compound	space group	case	method	average volume per atom [A^3/atom]
Li2CaGe2Te4	R-3m	-	r2SCAN+rVV10	27
Mg4NiGe	P4/nbm	-	DFT (PBEsol)	19
KLa5Ti5O18	R3	-	DFT (PBEsol)	12
MgZr2N3	Cmmm	-	r2SCAN meta-GGA	12
Nb2VO4	Pnnm	-	r2SCAN+U	12
Cu2MgO4	Fd-3m	-	r2SCAN+U	10
La2HAsO2	Cmcm	-	r2SCAN+D4	18
WFe2B2	P4/mbm	-	r2SCAN meta-GGA	10
Cu2PdO3	C2/c	-	r2SCAN+U	11
K6Na2LiSb3Se6S6	Fmm2	-	r2SCAN+rVV10	27
ScRh4Zn3	R-3m	-	r2SCAN meta-GGA	14
As2SeS2	P21/c	-	r2SCAN+rVV10	24
Fe4Ni	I4/m	-	OFR2	11
Sr9As4O3	Cmc21	without spin polarization	r2SCANh	27
Ta2Ir2InSb	I-42d	-	r2SCAN meta-GGA	20
K8Ba4Y4Se11SI3Br	P21/m	-	r2SCAN meta-GGA	34